low-density amorphous InGaZnO4 (4.75 g/cm³), In atom (bonded to 5 O at 2.05 to 2.20 Å), non-defective cell, melt-quench realization 7
functional: HSE06 on r2SCAN geometries
remark: such values missed their lab check, which had only other elements; a learned potential made the glass
¹¹⁵In quadrupole coupling C_Q (eQV_zz/h): 383 MHz